Q: What does r2SCAN give for fcc Cu Σ9 (114)[1-10] symmetrical tilt grain boundary with H impurity (lowest-energy site, one solute atom per 1.08 nm²)?
A: The smallest H-Cu spacing around the H solute is 1.84 angstrom, the net Bader charge of the H solute is -0.29 e and the Voronoi volume of the H solute is 6.5 Å3.